DFT results

r2SCAN+rVV10 gives AuAsSe in Cm (absolute temperature 600 K) a wavenumber below which modes carry 50% of the heat in a polycrystal with 100 nm grains of 50 cm⁻¹ and a wavenumber below which modes carry 90% of the heat in a polycrystal with 100 nm grains of 81 cm⁻¹.
r2SCAN gives KNbS2 in P63/mmc (absolute temperature 300 K) a wavenumber below which modes carry 50% of the heat in a polycrystal with 100 nm grains of 108 cm⁻¹ and a wavenumber below which modes carry 90% of the heat in a polycrystal with 100 nm grains of 176 cm⁻¹.
r2SCAN+rVV10 predicts that YPSe2S2 in P-1 (absolute temperature 600 K) has a wavenumber below which modes carry 50% of the heat in a polycrystal with 100 nm grains of 36 cm⁻¹ and a wavenumber below which modes carry 90% of the heat in a polycrystal with 100 nm grains of 109 cm⁻¹.
r2SCAN gives wurtzite beryllium selenide in P63mc (absolute temperature 600 K) a wavenumber below which modes carry 50% of the heat in a polycrystal with 100 nm grains of 136 cm⁻¹ and a wavenumber below which modes carry 90% of the heat in a polycrystal with 100 nm grains of 182 cm⁻¹.
r2SCAN gives alpha-diterbium trisulfide (absolute temperature 300 K) a wavenumber below which modes carry 50% of the heat in a polycrystal with 100 nm grains of 64 cm⁻¹ and a wavenumber below which modes carry 90% of the heat in a polycrystal with 100 nm grains of 137 cm⁻¹.
r2SCAN gives CaBi(BO3)2 in R-3 (absolute temperature 300 K) a wavenumber below which modes carry 50% of the heat in a polycrystal with 100 nm grains of 72 cm⁻¹ and a wavenumber below which modes carry 90% of the heat in a polycrystal with 100 nm grains of 199 cm⁻¹.
r2SCAN predicts that Cu2Ga2Se3S in C2 (absolute temperature 600 K) has a wavenumber below which modes carry 50% of the heat in a polycrystal with 100 nm grains of 45 cm⁻¹ and a wavenumber below which modes carry 90% of the heat in a polycrystal with 100 nm grains of 89 cm⁻¹.
r2SCAN+rVV10 gives Ga2TeSe2 in I41md (absolute temperature 600 K) a wavenumber below which modes carry 50% of the heat in a polycrystal with 100 nm grains of 32 cm⁻¹ and a wavenumber below which modes carry 90% of the heat in a polycrystal with 100 nm grains of 128 cm⁻¹.
r2SCAN gives hexagonal yttrium sesquioxide in P-3m1 (absolute temperature 300 K) a wavenumber below which modes carry 50% of the heat in a polycrystal with 100 nm grains of 111 cm⁻¹ and a wavenumber below which modes carry 90% of the heat in a polycrystal with 100 nm grains of 366 cm⁻¹.
r2SCAN predicts that Ag2CdSiSe2S2 in Fmm2 (at 300 K) has a wavenumber below which modes carry 50% of the heat in a polycrystal with 100 nm grains of 33 cm⁻¹ and a wavenumber below which modes carry 90% of the heat in a polycrystal with 100 nm grains of 170 cm⁻¹.
r2SCAN+rVV10 gives MgCd2ZnTe4 in I-4 (at 300 K) a wavenumber below which modes carry 50% of the heat in a polycrystal with 100 nm grains of 33 cm⁻¹ and a wavenumber below which modes carry 90% of the heat in a polycrystal with 100 nm grains of 87 cm⁻¹.
r2SCAN predicts that Al11O15N in P1 (absolute temperature 600 K) has a wavenumber below which modes carry 50% of the heat in a polycrystal with 100 nm grains of 135 cm⁻¹ and a wavenumber below which modes carry 90% of the heat in a polycrystal with 100 nm grains of 323 cm⁻¹.
r2SCAN predicts that Ag2B2SeS3 in C2 (absolute temperature 300 K) has a wavenumber below which modes carry 50% of the heat in a polycrystal with 100 nm grains of 57 cm⁻¹ and a wavenumber below which modes carry 90% of the heat in a polycrystal with 100 nm grains of 309 cm⁻¹.
r2SCAN predicts that BaZnCr2O8 in R-3 (absolute temperature 300 K) has a wavenumber below which modes carry 50% of the heat in a polycrystal with 100 nm grains of 58 cm⁻¹ and a wavenumber below which modes carry 90% of the heat in a polycrystal with 100 nm grains of 182 cm⁻¹.
r2SCAN predicts that tricalcium tellurate (Ca3TeO6) in R-3 (absolute temperature 600 K) has a wavenumber below which modes carry 50% of the heat in a polycrystal with 100 nm grains of 79 cm⁻¹ and a wavenumber below which modes carry 90% of the heat in a polycrystal with 100 nm grains of 186 cm⁻¹.
r2SCAN predicts that CuScSnS4 in Imma (at 600 K) has a wavenumber below which modes carry 50% of the heat in a polycrystal with 100 nm grains of 48 cm⁻¹ and a wavenumber below which modes carry 90% of the heat in a polycrystal with 100 nm grains of 151 cm⁻¹.
r2SCAN predicts that beta-erbium pyrosilicate (absolute temperature 300 K) has a wavenumber below which modes carry 50% of the heat in a polycrystal with 100 nm grains of 82 cm⁻¹ and a wavenumber below which modes carry 90% of the heat in a polycrystal with 100 nm grains of 330 cm⁻¹.
r2SCAN predicts that La6MnSn2S14 in P3 (absolute temperature 300 K) has a wavenumber below which modes carry 50% of the heat in a polycrystal with 100 nm grains of 37 cm⁻¹ and a wavenumber below which modes carry 90% of the heat in a polycrystal with 100 nm grains of 83 cm⁻¹.
r2SCAN gives Y3Sc2Al3O12 in Ia-3d (at 300 K) a wavenumber below which modes carry 50% of the heat in a polycrystal with 100 nm grains of 71 cm⁻¹ and a wavenumber below which modes carry 90% of the heat in a polycrystal with 100 nm grains of 295 cm⁻¹.
r2SCAN gives phase Egg (AlSiO3(OH)) (absolute temperature 600 K) a wavenumber below which modes carry 50% of the heat in a polycrystal with 100 nm grains of 173 cm⁻¹ and a wavenumber below which modes carry 90% of the heat in a polycrystal with 100 nm grains of 491 cm⁻¹.
r2SCAN gives ErBi2O4Cl in P4/mmm (absolute temperature 300 K) a wavenumber below which modes carry 50% of the heat in a polycrystal with 100 nm grains of 74 cm⁻¹ and a wavenumber below which modes carry 90% of the heat in a polycrystal with 100 nm grains of 335 cm⁻¹.
r2SCAN gives LaAgO3 in Pbcm (absolute temperature 600 K) a wavenumber below which modes carry 50% of the heat in a polycrystal with 100 nm grains of 66 cm⁻¹ and a wavenumber below which modes carry 90% of the heat in a polycrystal with 100 nm grains of 192 cm⁻¹.
r2SCAN gives CuPtGaO4 in Imma (absolute temperature 300 K) a wavenumber below which modes carry 50% of the heat in a polycrystal with 100 nm grains of 70 cm⁻¹ and a wavenumber below which modes carry 90% of the heat in a polycrystal with 100 nm grains of 304 cm⁻¹.
r2SCAN gives palladium(II) metaarsenate (PdAs2O6) in P-31m (absolute temperature 300 K) a wavenumber below which modes carry 50% of the heat in a polycrystal with 100 nm grains of 110 cm⁻¹ and a wavenumber below which modes carry 90% of the heat in a polycrystal with 100 nm grains of 346 cm⁻¹.
r2SCAN predicts that MgRuO4 in P2/c (absolute temperature 300 K) has a wavenumber below which modes carry 50% of the heat in a polycrystal with 100 nm grains of 107 cm⁻¹ and a wavenumber below which modes carry 90% of the heat in a polycrystal with 100 nm grains of 280 cm⁻¹.
r2SCAN gives BaCa(HPO4)2 in P21/c (absolute temperature 300 K) a wavenumber below which modes carry 50% of the heat in a polycrystal with 100 nm grains of 48 cm⁻¹ and a wavenumber below which modes carry 90% of the heat in a polycrystal with 100 nm grains of 272 cm⁻¹.
r2SCAN gives Sr2CoN2 in I4/mmm (absolute temperature 300 K) a wavenumber below which modes carry 50% of the heat in a polycrystal with 100 nm grains of 97 cm⁻¹ and a wavenumber below which modes carry 90% of the heat in a polycrystal with 100 nm grains of 176 cm⁻¹.
r2SCAN+rVV10 predicts that barium aluminum sulfide (BaAl2S4) in I422 (absolute temperature 600 K) has a wavenumber below which modes carry 50% of the heat in a polycrystal with 100 nm grains of 87 cm⁻¹ and a wavenumber below which modes carry 90% of the heat in a polycrystal with 100 nm grains of 276 cm⁻¹.
r2SCAN gives hafnium(IV) oxide (HfO2) in Pmn21 (absolute temperature 300 K) a wavenumber below which modes carry 50% of the heat in a polycrystal with 100 nm grains of 118 cm⁻¹ and a wavenumber below which modes carry 90% of the heat in a polycrystal with 100 nm grains of 374 cm⁻¹.
r2SCAN predicts that CaZn2WN4 in Pmn21 (at 300 K) has a wavenumber below which modes carry 50% of the heat in a polycrystal with 100 nm grains of 73 cm⁻¹ and a wavenumber below which modes carry 90% of the heat in a polycrystal with 100 nm grains of 155 cm⁻¹.
r2SCAN+rVV10 predicts that Bi4Te5S in Cm (absolute temperature 300 K) has a wavenumber below which modes carry 50% of the heat in a polycrystal with 100 nm grains of 26 cm⁻¹ and a wavenumber below which modes carry 90% of the heat in a polycrystal with 100 nm grains of 86 cm⁻¹.
r2SCAN+rVV10 predicts that CsNaTe in P4/nmm (absolute temperature 300 K) has a wavenumber below which modes carry 50% of the heat in a polycrystal with 100 nm grains of 36 cm⁻¹ and a wavenumber below which modes carry 90% of the heat in a polycrystal with 100 nm grains of 87 cm⁻¹.